First-principles data

| crystal | symmetry | theory | shear modulus [GPa] | Young's modulus [GPa] | Poisson ratio | density [g/cm³] | hydrostatic bulk modulus [GPa] | universal anisotropy index |
|---|---|---|---|---|---|---|---|---|
| CaSc$_2$Te$_4$ | No. 10 | r2SCAN+rVV10 | 26.1 | 64.3 | 0.23 | 4.88 | 39.4 | 0.61 |